Computed values

| crystal | case | method | remark | transition level above valence band of monolayer WS2 (0/-2) [eV] |
|---|---|---|---|---|
| interstitial oxygen near the interface between amorphous HfO2 and monolayer WS2 | 0.3 Å into the monolayer WS2 from interface 1, bonded to 3 Hf at charge +1, bonded to 3 Hf at charge -2 | TASK | one site in one model; includes a wider rearrangement of the stack; the defect moves or rebonds away from this site; not converged with the cell's size; its depth differs with its charge; the same calculation in HSE06 missed its lab check | 1.21 |